First-principles data

1. Mo2S3Se in Pmn21, neutral Mo vacancy defect (Vac_Mo) (next to 3 S and 3 Se), 24-site supercell: rVV10 theoretical gap between filled and empty levels 0.020 eV
2. GeSi2N4 in P21/m, neutral N interstitial, 28-atom cell: HSE06@PBE theoretical gap between filled and empty levels 2.817 eV, net spin moment of the cell 1 μB, largest spin moment on one atom 0.293 μB
3. Cd3Se2Te in P3m1, S replacing Se (S_Se) (site 1 of 2), 1 in every 18 substituted: DFT (PBEsol) theoretical gap between filled and empty levels 0.051 eV
4. SnSi5 in C2/m, Al replacing Sn (Al_Sn), 1 in every 6 substituted: SCAN theoretical gap between filled and empty levels 0.000 eV
5. SnSi4Ge5 in I-4m2, neutral Si interstitial (Si_i), 30-site supercell: DFT (PBEsol) theoretical gap between filled and empty levels 0.000 eV
6. TaNb3P4 in C2, neutral Nb-on-Ta antisite, 32-atom cell: DFT-LDA (remark: doubtful) theoretical gap between filled and empty levels 0.106 eV
7. rutile manganese difluoride, Cr replacing Mn (Cr_Mn), 1 in every 8 substituted: DFT (PBEsol) theoretical gap between filled and empty levels 0.561 eV
8. TaNbP2 in Pc: DFT (PBE) theoretical gap between filled and empty levels 0.000 eV
9. Cd2HgS2Se in P3m1, with +1.6% equibiaxial strain parallel to (0001) in the ordered crystal's frame: PBE+D3 theoretical gap between filled and empty levels 0.000 eV
10. Cd4SSeTe2 in R3m, Br replacing Te (Br_Te) (site 2 of 2), 1 in every 8 substituted: DFT (PBE) theoretical gap between filled and empty levels 0.000 eV
11. InAl2N3 in Cm, C replacing N (C_N) (site 2 of 6), 1 in every 18 substituted: r2SCAN+D3(BJ) (remark: doubtful) theoretical gap between filled and empty levels 0.538 eV
12. YGe2InTe5 in P3m1, neutral Te vacancy (next to 3 Ge and 3 Y), 36-atom cell: DFT-LDA theoretical gap between filled and empty levels 0.000 eV
13. marcasite-type ruthenium ditelluride in Pnnm, Ta replacing Ru (Ta_Ru), 1 in every 8 substituted: WC theoretical gap between filled and empty levels 0.000 eV
14. stannite copper cadmium germanium selenide, As replacing Se (As_Se), doped with 6.25% arsenic: r2SCAN meta-GGA theoretical gap between filled and empty levels 0.000 eV
15. GaInSb2 in P3m1: PBE+D3(BJ) theoretical gap between filled and empty levels 0.000 eV
16. Pb4CdSTe4 in Cm, neutral Te-on-Pb antisite (site 2 of 4), 30-atom cell: DFT (PBEsol) theoretical gap between filled and empty levels 0.167 eV
17. In2AlAs2Sb in P3m1: HSEsol theoretical gap between filled and empty levels 0.110 eV
18. In8N5P3 in P3m1: r2SCAN+D4 theoretical gap between filled and empty levels 0.000 eV
19. MoSSe in P-6m2, neutral S vacancy defect (Vac_S), 24-site supercell: r2SCAN+rVV10 theoretical gap between filled and empty levels 0.121 eV
20. lithium indate in P4/nmm, neutral Li antisite on the In site (Li_In), +1.5% biaxial strain in the (001) plane of the ordered structure, 32-atom supercell: PBE+D3(BJ) theoretical gap between filled and empty levels 0.000 eV
21. In2Ga3Sb5 in P1: HSE03 theoretical gap between filled and empty levels 0.072 eV
22. Pb2SnSe3 in P2/m, neutral Se vacancy defect (Vac_Se) (site 2 of 4), 24-site supercell: vdW-DF-C09 theoretical gap between filled and empty levels 0.000 eV
23. CrZrO3 in Pnma: DFT (PBEsol) (remark: not the ground state) theoretical gap between filled and empty levels 0.000 eV
24. sodium tetrafluoroaurate(III) in I4/mcm: PBE0 theoretical gap between filled and empty levels 4.699 eV